Within r2SCAN+rVV10 with HSE06 band edges, a trigonal CaMg2Sb2(0001)/cubic GaAs(100) heterostructure, fit 4 is found to have a valence band offset of CaMg2Sb2 with respect to GaAs of -0.129 eV and a conduction band offset of CaMg2Sb2 with respect to GaAs of -0.261 eV.

Within r2SCAN+rVV10 with HSE06 band edges, a cubic BaZrO3(100)/tetragonal NiF2(100) heterostructure is found to have a valence band offset of BaZrO3 with respect to NiF2 of 0.831 eV and a conduction band offset of BaZrO3 with respect to NiF2 of -0.479 eV.

Within r2SCAN+rVV10 with HSE06 band edges, a rhombohedral AgScO2(0001)/orthorhombic RuAs2(001) heterostructure, fit 2 is found to have a valence band offset of AgScO2 with respect to RuAs2 of -0.529 eV and a conduction band offset of AgScO2 with respect to RuAs2 of 2.00 eV.

a cubic ScF3(100)/monoclinic Li3TaO4(001) heterostructure was studied in r2SCAN+rVV10 with HSE06 band edges, where its valence band offset of ScF3 with respect to Li3TaO4 equals -2.07 eV and its conduction band offset of ScF3 with respect to Li3TaO4 equals 0.566 eV.

F-43m BN(110) on Fd-3m C(111), fit 3 was studied in r2SCAN+rVV10 with HSE06 band edges, where its valence band offset of BN with respect to C equals -1.48 eV and its conduction band offset of BN with respect to C equals -0.993 eV.

a trigonal CaZn2P2(0001)/cubic SrF2(111) heterostructure was studied in r2SCAN+rVV10 with HSE06 band edges, where its valence band offset of CaZn2P2 with respect to SrF2 equals 5.89 eV and its conduction band offset of CaZn2P2 with respect to SrF2 equals -1.68 eV.

Within r2SCAN+rVV10 with HSE06 band edges, an ilmenite-type CaSnO3(0001)/hexagonal MoSe2(0001) heterostructure is found to have a valence band offset of CaSnO3 with respect to MoSe2 of -1.44 eV and a conduction band offset of CaSnO3 with respect to MoSe2 of 1.96 eV.

Within r2SCAN+rVV10 with HSE06 band edges, P63mc CdSe(10-10) on P-62m CaAgP(10-10) is found to have a valence band offset of CdSe with respect to CaAgP of -2.22 eV and a conduction band offset of CdSe with respect to CaAgP of -0.909 eV.